First-principles data

[r²SCAN] amorphous InGaZnO4, O atom (of a hydroxyl; neighbours Zn at 1.99 Å (which has 4 O), Zn at 2.00 Å (4 O), In at 2.32 Å (4 O); H at 0.972 Å; 0.97 Å from the defect) at interstitial H (charge -1; as a hydroxyl; nearest metals Zn at 2.3 Å, Zn at 2.5 Å, Zn at 2.6 Å, In at 2.7 Å and Ga at 3.3 Å) (remark: such values missed their lab check; a learned potential made the glass; it may ionize in a larger cell; metals trap two of the electrons, and in HSE06 such forms are almost never as stable as charge +1): quadrupole coupling C_Q of ¹⁷O = -6.28 MHz, field-gradient asymmetry η = 0.54